r2SCAN gives monoclinic Pb2STe (space group Pm, No. 6) a mean electron effective mass of 0.75 electron masses.